Simulation summary

DFT-r2SCAN predicts that YZr3N4 (space group Pm-3m, no. 221) has an a-axis length of 4.653 Å. DFT-HSE06 predicts that Re substituting for Li (site 1 of 2) in hexagonal LiO (space group P63/mmc) (1 in 16) (remark: doubtful: two programs disagree under PBEsol) has a substitution energy E_sub of -3.05 eV. DFT-PBEsol gives Nb4AlSiC2 (space group P-6m2, no. 187) a DOS near EF (about ±0.2 eV) of 0.331 states/eV per atom, a polycrystalline shear modulus in the Voigt-Reuss-Hill approximation of 113.2 GPa, a polycrystalline Young's modulus (Hill) of 285.4 GPa, a C11 of 311.6 GPa, a C12 of 118.8 GPa and a C13 of 155.2 GPa. vdW-DF-C09 gives Ta2NbWC3 (space group R3m, no. 160) a DOS near EF (about ±0.4 eV) of 0.379 states/eV per atom. DFT-HSE06 gives the (100) face of Cs2PdI2Cl4 (space group I4/mmm, no. 139) (t_film = 4.0 Å) a ⟨dNN⟩ of 2.686 Å, a slab thickness d between the centres of the outermost atoms of 3.203 Å and a minimum distance between any two atoms of 2.319 Å. DFT-r2SCAN gives La3IrAu (space group Cmcm, no. 63) a DOS near EF (about ±0.4 eV) of 0.886 states/eV per atom. DFT-r2SCAN predicts that Sc2Mo2Cr7Co (space group Pm, no. 6) (pair in the far arrangement) has a DOS near EF (about ±0.4 eV) of 0.982 states/eV per atom and an E_int of the pair (< 0 for attraction) of -0.120 eV. DFT-PBEsol gives TiCoAl5 (space group P4/mmm) a V/N of 15.0 Å³/atom.